When the recoil ejection of Si(CH3) from the surface of a-SiO2 surface with 4.1 Si-CH3 moieties per nm² (entire Si(CH3) fragment knocked perpendicularly away from the surface, initially held by 3 Si–O bonds with its Si atom 2.25 Å lower than the highest atom, lateral cell area 1.45 nm², 0 K) is calculated with RPBE on r²SCAN geometries (remark: not checked against measurements; a learned potential made the glass), the frozen-atom removal energy (to take neutral Si(CH3) far away with every atom frozen) is 13.93 eV.